DFT results

| crystal | symmetry | case | functional | remark | result |
|---|---|---|---|---|---|
| bare Mo(110) | - | surface Mo atom (bonded to 10 Mo, and to 2 C of the adsorbate; level with the adsorbate-free surface's top heavy atom; one of 2 alike) beside intact adsorbed Mo(C6H6)2, coverage 0.89 per nm² | r²SCAN ΔSCF on r²SCAN+rVV10 geometries | its lab check passed, but had no case like this; partly dissociated, with a bond stretched by over 18% | Mo 3d5/2 binding energy (referenced to the Fermi level, calibrated to one measured line) 227.66 eV; ΔEB(Mo 3d5/2) relative to the substrate line -0.24 eV; initial-state Mo 3d5/2 chemical shift referenced to the substrate signal -0.22 eV; final-state component of the Mo 3d5/2 CLS (referenced to the substrate line) -0.02 eV |
| zincblende SiC | - | boron at the silicon position next to antisite carbon on the silicon sublattice, 3C polytype, charge +1, Cs symmetry, local vibrational mode: the 3rd highest of 6, mostly of atoms other than the defect's C and B, in a phonon gap | r2SCAN | its lab check passed, but had no case like this; the structure may be metastable in r2SCAN | harmonic frequency 698 cm⁻¹ |
| HCl/m-HfO2(-111) at a coverage of 5.3 HCl per nm², starting from the clean surface | - | removal of one surface atom as H2O(g), lateral cell area of 1.31 nm² | RPBE//r²SCAN+rVV10 | not checked against measurements; a rebuilt layer, which a real surface needn't reach; an upper bound | ΔE_rem (minimum over sites found, any ligands supplied by the surface) 0.83 eV |
| ordered Mg0.25Zn0.75Se | P-43m, cubic | calcium at the magnesium position, ordered alloy | DD-RSH-CAM | - | only thermodynamically stable charge state 0.00 e |
| layered hexagonal phase of Al0.75Sc0.25N containing magnesium at 2.08% and silicon at 2.08% of the cation sites, constrained to stay flat | - | fully relaxed Al34Sc12SiMgN48 supercell, one special quasi-random structure | HSE06 on r²SCAN+rVV10 geometries | not checked against measurements | VBO vs. wurtzite phase, anion-site alignment 1.22 eV; ΔEc relative to wurtzite (anion-aligned) -0.40 eV |
| amorphous InGaZnO4 | - | Zn atom (bonded to 4 O; 3.95 Å from the defect) at an O vacancy holding one H (charge -1; as H on metal; the missing O was bonded to 2 Ga and 1 Zn; nearest metals Ga at 1.4 Å, Zn at 1.9 Å, Ga at 2.3 Å, Ga at 3.0 Å and Zn at 3.4 Å) | r2SCAN | not checked against measurements; a learned potential made the glass; it may ionize in a larger cell; metals trap two of the electrons, and in HSE06 such forms are almost never as stable as charge +1; without the cell's charged background, about 0.2 eV higher per unit of positive charge; with the core hole its sign may differ | initial-state Zn 1s binding energy relative to the average for zinc in the defect-free film -0.13 eV; Zn 1s binding energy shift in the initial-state approximation, relative to the same atom without the defect -0.25 eV |
| Al interstitial impurity inside a free-standing trigonal-prismatic (2H) WS2 monolayer | - | - | HSE06 | the same atoms are lower as another defect; not checked against measurements | neutral defect formation energy referenced to fcc Al 5.38 eV |
| Ir(111), with a quarter layer of O in fcc hollows (2×2) | - | C atom (bonded to O and Co, and to Ir of the surface; one of 2 alike) of intact adsorbed CoCp(CO)2, coverage 0.98 per nm² | PBEsol ΔSCF on r²SCAN+rVV10 geometries | not checked against measurements; at best metastable, as a reacted form is lower; a bond of the surface opens | C 1s CLS (ref. C bonded to O and Co in gaseous Co(C5H5)(CO)2, work function of the adsorbate-free surface added) -1.23 eV |
| indium zinc oxide (amorphous, 1 In per 2 Zn) | - | O atom (bonded to 2 In and 2 Zn; 2.77 Å from the defect) at an O vacancy holding one H (charge +1; as H on metal; the missing O was bonded to 2 In and 2 Zn; nearest metals Zn at 1.9 Å, In at 2.1 Å, In at 2.2 Å, Zn at 2.7 Å and Zn at 3.4 Å) | HSE06 on r²SCAN geometries | such values missed their lab check; a learned potential made the glass; includes a lasting rearrangement of the glass | ¹⁷O quadrupole coupling constant (C_Q) 2.75 MHz |
| Ga at the coincidence-site interface joining Mo(001) to TiN(001) | - | substitutional on Mo (1.8 Å from the interface plane, one solute per 0.79 nm²), 8:9 commensurate cells, misorientation 45°, TiN strains -0.7% and -0.7% | r2SCAN | not checked against measurements; an idealized interface, with no sites tried inside the TiN | impurity segregation energy with respect to the substitutional position in bulk Mo (negative = attractive) -1.64 eV |
| sapphire (Al2O3) | - | aluminum interstitial, total magnetic moment 1 μB for q = 0 and 0 μB for q = -1, metastable configuration at q = 0 | r2SCAN | - | mass-weighted lattice relaxation ΔQ between the 0 and -1 charge states 1.80 amu^½ Å; largest atom displacement on changing charge state, 0/-1 0.21 Å |
| Al(N(CH3)2)2(CH3) adsorbed on Al-terminated Al3Ti(110) precovered with 8.6 C per nm² | - | simulation cell of 1.4 nm² in the surface plane | RPBE//rev-vdW-DF2 | the same calculation in rev-vdW-DF2 missed its lab check on clean surfaces; the surface itself rearranges; the layer rearranges into a lower form than its reference; the layer has a lower arrangement that the search missed; may include a further rebuilding of the surface | adsorption energy E_ads (negative = bound) -2.52 eV; shift in adsorption energy vs. the clean surface (positive if weaker) -1.42 eV |
| Si(100)-(2×1) with coadsorbed OH and H (one pair per dimer, all OH along one edge of the dimer row) | - | band of the Hf-Cl stretch of Cl bonded to Hf (2 modes per cell) at the reacting site after the step O-H* + HfCl4 → O-HfCl3* + HCl, lateral cell size 1.2 nm² | PBEsol | not checked against measurements; the product may have lower forms | IR intensity per cell with the field normal to the surface 1.3 km/mol |
| a 6-atom Pd cluster on Ti(0001) | - | lowest form found, unreacted with the surface | RPBE | the same calculation in r2SCAN+rVV10 missed its lab check; a larger cell may hold a lower, longer shape; the slab's magnetism may be an artefact | dissociation energy for loss of one atom as an isolated adatom 0.10 eV; energy to split into supported clusters of 4 and 2 atoms 0.14 eV |
| GeF3-OSi(OH)3 + HF2⁻ reaction in water (Ge–O bond breaking, Ge silicate cluster model) | - | explicit solvation by 3 further H2O, 1 mol dm⁻³ etchant, by an associative mechanism | LC-ωPBE-D3(BJ)/SMD//B3LYP-D4 | this method missed its lab check | Gibbs free energy of activation ΔG‡ at 25 °C for the greatest climb from the reactants or any previously reached minimum 36.5 kJ/mol; log10(k_Eyring/s⁻¹) per bond at 25 °C with 1 mol/L etchant 6.4 |
| indium gallium oxide (amorphous, 1 In per 2 Ga) | - | O atom (bonded to 2 In and 1 Ga; 3.08 Å from the defect) at an O vacancy (charge +2; the missing O was bonded to 2 In and 2 Ga; nearest metals Ga at 2.3 Å, In at 2.4 Å, Ga at 2.4 Å, In at 2.4 Å and Ga at 3.3 Å) | LAK on r²SCAN geometries | such values missed their lab check; a learned potential made the glass | ¹⁷O quadrupole coupling constant (C_Q) 4.87 MHz |